crystal & case & functional & remark & IR intensity gained per cell (single-line equivalent at equal height) [km/mol] \\
\hline
amorphous SiO$_2$ with 4.1 OH/nm² & gain peak (mostly the bend of OH bonded to Si) in the infrared difference spectrum (after less before, reacting groups only, field normal to the surface, 20 cm-1 line width) of the step (O)2Hf(NEtMe)2* + H2O → (O)2Hf(NEtMe)(OH)* + HNEtMe (earlier: Hf(NEtMe)4 binds at O-H and loses NEtMe as HNEtMe, then the grafted group loses NEtMe as HNEtMe to another O-H), 1.5 nm² supercell & r2SCAN+rVV10 & not checked against measurements; one small patch, and a learned potential made the glass; the product may have lower forms & 30 \\